Crystal	Symmetry	Case	Functional	Remark	γ_surf [J m⁻²]
In3NP2	Imm2	(100) slab, 7.9 Å film	r2SCAN	-	0.74
Ru3Pt5	P4/mmm	(110) surface, 9.6 Å film	HSE06	doubtful: it includes the strain energy of another functional's geometry	2.50
AuAgCuIn	P3m1	(11-20) slab, 6.0 Å film	SOGGA	doubtful: it includes the strain energy of another functional's geometry	0.91
Pd6Ge2S	P-62m	(10-10) surface, 17.9 Å film	PET-OMat-S (machine-learned potential)	-	1.19
Mn2Ge	P63/mmc	(10-10) slab, 7.1 Å film	HSE06	doubtful: it includes the strain energy of another functional's geometry	0.70
CaPdPtGe2	P4/nmm	(100) slab, 8.6 Å film	SG4	doubtful: it includes the strain energy of another functional's geometry	1.12
RbAgC2	P4/mmm	(110) slab, 12.6 Å film	r²SCAN+rVV10	-	0.22
ordered HgS0.6Se0.4	C2	(100) slab, 4.7 Å film	r2SCAN	doubtful: it includes the strain energy of another functional's geometry	0.26
HgCd2	I4/mmm	(001) surface, 8.7 Å film	r2SCAN	-	0.66
Nb2Ni2GeSi	Pmc21	(010) surface, 7.1 Å film	PET-OMat-S (machine-learned potential)	-	2.12
MgPtPd4	Cmmm	(100) slab, 3.9 Å film	r²SCAN+SOC	doubtful: it includes the strain energy of another functional's geometry	1.72
TiWCr2N2	P4mm	(110) surface, 8.3 Å film	OFR2	doubtful: it includes the strain energy of another functional's geometry	2.06
Fe4Pt5	I4/mmm	(110) slab, 22.7 Å film	r2SCAN	-	2.31
Ta8W	I4/mmm	(100) slab, 9.8 Å film	PBEsol	-	2.83
CsAuSe3	C2/c	(001) slab, 10.6 Å film	r²SCAN+rVV10	-	0.23
CuAlSSe	Cc	(010) slab, 15.3 Å film	r2SCAN	-	0.55
CsUAuTe3	Cmcm	(110) slab, 8.4 Å film	r2SCAN	doubtful: it includes the strain energy of another functional's geometry	0.36
YScSb	P4/nmm	(100) slab, 8.6 Å film	PBEsol	-	1.30
Cs2AgAuCl6	I4/mmm	(100) surface, 10.8 Å film	LDA	doubtful: it includes the strain energy of another functional's geometry	0.26
InAl4N2P3	R3m	(11-20) slab, 5.5 Å film	SevenNet-l3i5 (machine-learned potential)	-	0.72
Y7Pd2S2	Imm2	(010) slab, 22.3 Å film	HISS	doubtful: it includes the strain energy of another functional's geometry	1.43
MgHfPtZn	F-43m	(110) surface, 9.1 Å film	HSE06	doubtful: it includes the strain energy of another functional's geometry	1.53
SrY2F8	C2	(001) slab, 5.1 Å film	SevenNet-0 (machine-learned potential)	-	0.39
Sc3SnO	P4/mbm	(100) surface, 9.2 Å film	SevenNet-l3i5 (machine-learned potential)	doubtful	1.25
MgHf2Ir3	P4/mmm	(110) surface, 8.9 Å film	PET-OMat-S (machine-learned potential)	-	1.74
HfGeO4	P-421m	(100) slab, 11.6 Å film	MACE-MPA-0 (machine-learned potential)	-	0.87
Ca3FeN3	Cmcm	(001) slab, 5.0 Å film	HSE06	doubtful: it includes the strain energy of another functional's geometry	0.90
NaLiZnO2	C2/m	(100) slab, 5.3 Å film	PBEsol	-	0.48
Rh3Pt	I4/mmm	(100) slab, 3.8 Å film	HSE06	doubtful: it includes the strain energy of another functional's geometry	2.53
pyrite LiO2	-	(001) slab, 4.8 Å film	HSE06	doubtful: it includes the strain energy of another functional's geometry	-0.25
ScIrGa2	Cmcm	(110) slab, 11.5 Å film	HSE06	doubtful: it includes the strain energy of another functional's geometry	1.88
Na4SnSe4	P-421c	(001) surface, 10.9 Å film	r2SCAN	-	0.36